Simulation summary

[optB88-vdW] HfSnSe3Te (P3m1): bulk modulus B = 31 GPa
[N12] Cs2SiCl5I (I4mm, no. 107): bulk modulus B = 8 GPa
[PBEsol] ZnCsSbBr4Cl2 (C2, no. 5): bulk modulus B = 14 GPa
[PBEsol] Zn2SeTe (P3m1, no. 156): bulk modulus B = 56 GPa